Computed values

When tetragonal dysprosium niobate is calculated with HSE06 (remark: without spin-orbit coupling), the complexity factor of the electrons in HSE06 is 5.4, the electron mass in HSE06, in the lightest direction is 2.04 mₑ, the electron mass in HSE06, in the heaviest direction is 23.26 mₑ, the least vertical distance from the electrons' band to the next, near its edge, in HSE06 is 0.00 eV, the assured complexity factor of the electrons in HSE06 is 5.3 and the assured density-of-states mass of the electrons in HSE06 is 8.96 mₑ.
When IrP3O9 (P-1, No. 2) is calculated with HSE06, the complexity factor of the electrons in HSE06 is 1.1, the electron mass in HSE06, in the lightest direction is 2.01 mₑ, the electron mass in HSE06, in the heaviest direction is 4.80 mₑ, the least vertical distance from the electrons' band to the next, near its edge, in HSE06 is 0.11 eV, the assured complexity factor of the electrons in HSE06 is 0.9 and the assured density-of-states mass of the electrons in HSE06 is 2.09 mₑ.
When Sm2HgO4 (C2/m, No. 12) is calculated with HSE06 (remark: without spin-orbit coupling), the complexity factor of the electrons in HSE06 is 1.1, the electron mass in HSE06, in the lightest direction is 0.74 mₑ, the electron mass in HSE06, in the heaviest direction is 3.03 mₑ, the least vertical distance from the electrons' band to the next, near its edge, in HSE06 is 1.52 eV, the assured complexity factor of the electrons in HSE06 is 1.1 and the assured density-of-states mass of the electrons in HSE06 is 1.32 mₑ.
We ran HSE06 on Sr3Cu2Sc2O5S2 (I4/mmm, No. 139) and found that its complexity factor of the electrons in HSE06 is 0.9, its electron mass in HSE06, in the lightest direction is 0.38 mₑ, its electron mass in HSE06, in the heaviest direction is 0.50 mₑ, its least vertical distance from the electrons' band to the next, near its edge, in HSE06 is 0.60 eV, its assured complexity factor of the electrons in HSE06 is 0.9 and its assured density-of-states mass of the electrons in HSE06 is 0.39 mₑ.